Calculated properties

As3KZn4 (space group No. 123)
functional: PET-OMAD-S (machine-learned potential)
bulk elastic modulus: 36 GPa

O6SbSn2Tl (space group No. 38)
functional: MACE-MPA-0 (machine-learned potential)
bulk elastic modulus: 105 GPa